First-principles data

HSE12 run on Cs3Rb3Cl2Br4 (C2) finished: G_Hill = 6.31 GPa, Hill-averaged Young's modulus = 16.16 GPa, maximum zone-centre vibrational frequency of the computational cell = 111.4 1/cm, energy relative to the composition-weighted average of Cs3ClBr2 and Rb3ClBr2 in their Immm forms = 4.638 meV atom⁻¹, ν (Hill average) = 0.281, polycrystalline P-wave velocity = 2.502 km/s
MACE-MPA-0 (machine-learned potential) run on AgAlGeSe4 (I-4) finished: G_Hill = 15.46 GPa, Hill-averaged Young's modulus = 39.70 GPa, C11 = 42.85 GPa, C12 = 20.01 GPa, C13 = 26.95 GPa, C33 = 43.64 GPa
PET-MAD-S 1.6+D3(BJ) (machine-learned potential) run on Bi3SbP4S4 (P1) finished: G_Hill = 11.08 GPa, Hill-averaged Young's modulus = 27.69 GPa, maximum zone-centre vibrational frequency of the computational cell = 449.1 1/cm, energy relative to the composition-weighted average of SbPS and BiPS in their P1 forms = -7.023 meV atom⁻¹, ν (Hill average) = 0.249
DFT-PBEsol run on HfNi2P2 (P-3m1) finished: G_Hill = 71.14 GPa, Hill-averaged Young's modulus = 188.6 GPa, C11 = 272.4 GPa, C12 = 112.7 GPa, C13 = 144.0 GPa, C33 = 276.0 GPa